reaction Cu(C2H5)* + H* → Cu* + C2H6* on Al/Cu-terminated θ-CuAl2(101) by optB88-vdW//rev-vdW-DF2 (remark: the same calculation in rev-vdW-DF2 missed its lab check) → activation barrier from reactants adsorbed at infinite separation 1.09 eV